MnMoNbTa (space group Imm2, #44); r²SCAN; volume 15.5 Å³/atom
Au2Ag2CaSrSi4 (space group C222, #21); LDA; volume 18.5 Å³/atom
In2SrBa2As4 (space group C2/m, #12); SOGGA; volume 28.8 Å³/atom
In7N2P5 (space group R3m, #160); PBEsol; lowest optical phonon at the zone centre (negative if imaginary) 28.96 cm⁻¹
AuAg2Pt3Ca3Sr3 (space group C2, #5), +2.4% biaxial strain in the (100) plane; PBEsol; volume 26.2 Å³/atom
SnGe4C (space group P3m1, #156); HSE06; bulk modulus 75 GPa
Ag2BeSiS4 (space group I-42m, #121); LDA; mean electron effective mass 0.25 m_e
InZrCu4 (space group F-43m); HSE06; density of states within about 0.2 eV of the Fermi level 0.496 states/eV per atom
ZrHf2Te4SSe (space group Cm, #8); rVV10; volume 29.3 Å³/atom
V2ScLuO8 (space group I-4, #82); HSE06; density 5.722 g/cm³; mean distance to the nearest neighbour 1.802 Å; lattice constant a 4.905 Å; lattice constant c 10.85 Å; mean distance from Lu to its 8 nearest neighbours 2.311 Å; mean distance from Sc to its 8 nearest neighbours 2.255 Å
SnCoF6 (space group R-3, #148); PET-OMat-S (machine-learned potential) (remark: without LO-TO splitting); highest zone-center phonon frequency 573 cm-1
Ga3N2P (space group I-4m2, #119); r²SCAN; calculated band gap 0.20 eV
Y2CsRbSe4 (space group P-6m2, #187); TM; hole mass (harmonic mean over directions) 0.591 m_e
InPS2Se2 (space group P1, #1); r²SCAN+SOC; mean electron effective mass 1.04 m_e
Al4CuIr (space group P4/mcc, #124); PBEsol; elastic constant C33 168.3 GPa; elastic constant C44 38.88 GPa; Poisson's ratio (Hill average) 0.419
Li3AsO4 (space group I-42m, #121); r²SCAN; density 3.203 g/cm³; mean distance to the nearest neighbour 1.795 Å; lattice constant a 4.408 Å; lattice constant c 8.523 Å; mean distance from the As site to its 4 nearest neighbours 1.696 Å; vs expt.: Li3AsO4 (orthorhombic, Pnma): density 3.07 g/cm³